Simulation summary

According to hybrid DFT (HSE06), BeAs₂ in C2/c ((001) plane strained biaxially by -0.8%) has a maximum distance from As to its first-shell neighbors of 2.423 angstrom and an εzz (z normal to the (001) plane) of 0.553 %.

At the DFT (r2SCAN) level, HfZrTiNi₄As₃P in Pm ((001) plane strained biaxially by +1%) shows a maximum distance from As to its first-shell neighbors of 2.784 angstrom and an εzz (z normal to the (001) plane) of -0.743 %.

At the DFT (r2SCAN) level, In₇GaP₂As₆ in Pmm2 ((001) plane strained biaxially by +2%) shows a maximum distance from As to its first-shell neighbors of 2.676 angstrom and an εzz (z normal to the (001) plane) of -2.166 %.

At the DFT (r2SCAN) level, Al5N3PAs in Imm2 (+1% biaxial strain in the (010) plane) shows a maximum distance from As to its first-shell neighbors of 2.361 angstrom.

At the hybrid DFT (HSE06) level, GaAl₄As₄Sb in Imm2 ((001) plane strained biaxially by +0.75%) shows a maximum distance from As to its first-shell neighbors of 2.485 angstrom and an εzz (z normal to the (001) plane) of -1.014 %.

At the DFT (r2SCAN) level, Sc₄AsSb₂Bi in P2/m (at 0.5 GPa) shows a maximum distance from As to its first-shell neighbors of 2.825 angstrom and a volume change of -0.693 %.

According to hybrid DFT (HSE06), In₃Al₂Sb₃As₂ in Cm (at 2 GPa) has a maximum distance from As to its first-shell neighbors of 2.632 angstrom and a volume change of -3.375 %.

At the DFT (r2SCAN) level, SrPd₂AsP₃ in Imm2 ((010) plane strained biaxially by +1.6%) shows a maximum distance from As to its first-shell neighbors of 2.542 angstrom and an εzz (z normal to the (010) plane) of -1.194 %.

According to DFT (r2SCAN), In₃B₂As₅ in Imm2 ((100) plane strained biaxially by +1.5%) has a maximum distance from As to its first-shell neighbors of 2.247 angstrom and an εzz (z normal to the (100) plane) of -0.843 %.

According to DFT (r2SCAN), tungsten diarsenide in Cmc2₁ has a maximum distance from As to its first-shell neighbors of 2.615 angstrom.

At the DFT (r2SCAN) level, BaGeAs₂O₈ in C2/m ((001) plane strained biaxially by -0.8%) shows a maximum distance from As to its first-shell neighbors of 1.714 angstrom and an εzz (z normal to the (001) plane) of 0.440 %.

At the DFT (r2SCAN) level, Ga₂Al₄N₃As₃ in Cm (+2% strain applied along the [010] axis) shows a maximum distance from As to its first-shell neighbors of 2.482 angstrom and an average transverse strain of -0.589 %.

According to DFT (r2SCAN), La₄AsPTe₂ in Pmm2 has a maximum distance from As to its first-shell neighbors of 3.166 angstrom.

At the DFT (r2SCAN) level, Ga₄Al₄P₅As₃ in Pmm2 (at 4 GPa) shows a maximum distance from As to its first-shell neighbors of 2.407 angstrom and a volume change of -4.239 %.

According to DFT (r2SCAN), niobium diarsenide in C2/m ((100) plane strained biaxially by -3%) has a maximum distance from As to its first-shell neighbors of 3.101 angstrom and an εzz (z normal to the (100) plane) of 1.759 %.

At the HSE06+D3 level, arsenic trisulfide in P1̄ ((001) plane strained biaxially by +1%) shows a maximum distance from As to its first-shell neighbors of 2.267 angstrom and an εzz (z normal to the (001) plane) of -0.356 %.